Calculated properties

sodium yttrium orthosilicate (Pnma, orthorhombic) by r²SCAN -> electron occupation of the 4d subshell per yttrium atom 1.1, DOS-weighted average of E − E_VBM over occupied Y 4d states -2.58 eV, electron occupation of the 3p subshell per silicon atom 0.9, DOS-weighted average of E − E_VBM over occupied Si 3p states -3.55 eV, electron occupation of the 2p subshell per oxygen atom 5.1, DOS-weighted average of E − E_VBM over occupied O 2p states -1.98 eV
Ba2Pd4InBi3 (P-4m2, tetragonal) by r2SCAN+rVV10 -> mass per unit volume 9.39 g cm⁻³
Gd4U2O11 (C2, monoclinic) by r2SCAN+U -> calculated VBM–CBM gap 1.68 eV
Y247 (Y-247) by r²SCAN -> electron occupation of the 2p subshell per oxygen atom 5.1, centre of gravity of the occupied O 2p states with respect to the Fermi energy -2.95 eV
YICl (C2/m, monoclinic) by r2SCAN+rVV10 -> average QTAIM atomic volume of Y 18.1 Å^3, average QTAIM atomic volume of I 45.8 Å^3, average QTAIM atomic volume of Cl 30.0 Å^3
Sr2ZnAl7 (P-4m2, tetragonal) by r²SCAN -> average interband dielectric loss factor ε″ over the 800–2500 nm band 26
Y4ScAg3 (Pmmm, orthorhombic) by r²SCAN -> Y 4d projected DOS at the Fermi level (states/eV per Y atom) 0.93, Sc 3d projected DOS at the Fermi level (states/eV per Sc atom) 1.61, Ag 4d projected DOS at the Fermi level (states/eV per Ag atom) 0.057
Y4ZnPSe2 (P2/m) by r²SCAN -> nearest-neighbour Y–P distance 2.81 Å, nearest-neighbour Y–Zn distance 2.85 Å, nearest-neighbour Y–Se distance 2.90 Å
scheelite holmium orthovanadate by r²SCAN -> electric field gradient Vzz at V 5.20 ×10²¹ V/m², asymmetry parameter of the electric field gradient at V 0.00, unsigned quadrupole coupling constant (QCC) of V 6.54 MHz, position of the highest-frequency peak in the vanadium NQR spectrum 1.40 MHz, electric field gradient Vzz at O 3.12 ×10²¹ V/m², asymmetry parameter of the electric field gradient at O 0.56
Ca3Cu2Ga7 (R-3m, rhombohedral) by r²SCAN -> ρ × λ (worst axis) 19.9 ×10⁻¹⁶ Ω m²
IrI2Br (C2/m, monoclinic) by r2SCAN+rVV10 shifted to the HSE06 gap -> refractive index at 589 nm at 36° to the c axis 2.58, real part of the refractive index for E ∥ b at 589 nm 2.85, n(589 nm) at 18° from the a axis 2.97
CuHg2GaTe4 (I-42m) by r2SCAN+rVV10 -> bulk modulus B 49 GPa
Cs2KVOF5 (I4mm, tetragonal) by r2SCAN+U -> net magnetic moment μ 0.10 μ_B/atom
Sc2Fe3Ge4 (Fmmm, orthorhombic) by r²SCAN -> bulk modulus B 104 GPa
V4OF11 (P1) by r2SCAN+U shifted to the HSE06 gap -> static refractive index n(0) 1.73, electronic dielectric constant 3.00, refractive index at 589 nm 1.82, optical birefringence (λ → ∞) 0.278, refractive-index anisotropy at 589 nm 0.364, Abbe number 8.3
Bi3InTe4 (Pm, monoclinic) by r2SCAN+rVV10 -> density of states at the Fermi energy 0.15 per eV per atom
Sr2IrPtAl4 (Amm2, orthorhombic) by r²SCAN -> C44 23.9 GPa, C55 30.2 GPa, C66 69.1 GPa
Pd5Si (C2/m, monoclinic) by r²SCAN -> average QTAIM atomic volume of Pd 15.5 Å^3, average QTAIM atomic volume of Si 10.0 Å^3
K3(B12H12)Cl (R-3m, rhombohedral) by r²SCAN -> formation enthalpy -0.53 eV atom⁻¹
LaCoNiGe2 (I-4m2, tetragonal) by r²SCAN -> logarithmic volume derivative of the magnetic moment 0.68, bulk modulus of elasticity 110 GPa
Sr2AlSn (P2_1/m, monoclinic) by r²SCAN -> interband ε2 at 3 eV 11, interband ε2 at 5 eV 5.7
Ti5Si2Te (I4/mcm, tetragonal) by r²SCAN -> Ti 3d projected DOS at the Fermi level (states/eV per Ti atom) 0.95, Si 3p projected DOS at the Fermi level (states/eV per Si atom) 0.086, Te 5s projected DOS at the Fermi level (states/eV per Te atom) 0.007, Te 5p projected DOS at the Fermi level (states/eV per Te atom) 0.039
alpha-zirconium diantimonide by r²SCAN -> wavelength of the reflectance dip 560 nm, reflectance at the local minimum of the reflection spectrum 50 %
TlEuCl3 (Cmcm, orthorhombic) by r2SCAN+rVV10 -> electron band mass 0.51 m0